Calculated properties

DFT (LDA) gives the neutral point defect Ge_Te (site 2 of 3) in ordered GeSe₀.₂₅Te₀.₇₅ (space group No. 8) (32-atom supercell, elemental reference states) (remark: doubtful: it includes the strain energy of another functional's geometry) a defect formation enthalpy ΔH_f of 1.32 eV.

PET-OMat-S (machine-learned potential) gives a neutral Ir-on-Ga antisite (13-fold site) in SrIrRh2Ga4 (space group R-3m) (32-atom cell, from the pure elements) a defect formation enthalpy ΔH_f of 1.70 eV.

MACE-MPA-0 (machine-learned potential) predicts that the neutral point defect Va_Sb (site 1 of 3) in Ga₇P₂As₂Sb₃ (space group No. 8) (42-atom supercell, elemental reference states) has a defect formation enthalpy ΔH_f of 1.46 eV.

WC gives a neutral Ta vacancy in TaCoAl5 (space group P4/mmm) (28-atom cell, from the pure elements) (remark: doubtful: it includes the strain energy of another functional's geometry) a defect formation enthalpy ΔH_f of 0.08 eV.

hybrid DFT (HSE06) gives the neutral point defect Asᵢ in zinc diarsenide (ZnAs₂) (space group No. 98) (in the arsenic-rich limit, using a cell of 24 atoms) (remark: doubtful: it includes the strain energy of another functional's geometry) a defect formation enthalpy ΔH_f of 2.47 eV.

rev-vdW-DF2 predicts that a neutral Pt vacancy in ZrPtS3Se (space group P3m1) (24-atom cell, from the pure elements) has a defect formation enthalpy ΔH_f of 3.40 eV.

DFT (r2SCAN) gives a neutral H interstitial in YNi4Cu8 (space group C2/m) (26-atom cell, from the pure elements) a defect formation enthalpy ΔH_f of 0.10 eV.

MS2 predicts that the neutral point defect Va_Sn in ZrSnS₃Se (space group No. 44) (24-atom supercell, elemental reference states) (remark: doubtful: it includes the strain energy of another functional's geometry) has a defect formation enthalpy ΔH_f of 3.15 eV.

r2SCAN+rVV10 gives the neutral point defect Va_Pt in SrCaPt (space group No. 216) (48-atom supercell, elemental reference states) a defect formation enthalpy ΔH_f of 2.54 eV.

DFT (r2SCAN) gives the neutral point defect Te_Zn (next to 3 Se and 1 Te) in ordered ZnSe₀.₅Te₀.₅ (space group No. 160) (28-atom supercell, elemental reference states) a defect formation enthalpy ΔH_f of 3.24 eV.

DFT (r2SCAN) gives a neutral Sr interstitial in Sr2NiH5 (space group I4mm) (32-atom cell, from the pure elements) (remark: doubtful: the cells may be in different spin or electronic states, so their differences needn't come from the stated change) a defect formation enthalpy ΔH_f of 2.26 eV.

DFT (LDA) gives the neutral point defect Mn_Ag (4-fold site) in Ag₂MnCl₅ (space group No. 1) (32-atom supercell, elemental reference states) (remark: doubtful: it includes the strain energy of another functional's geometry) a defect formation enthalpy ΔH_f of -1.17 eV.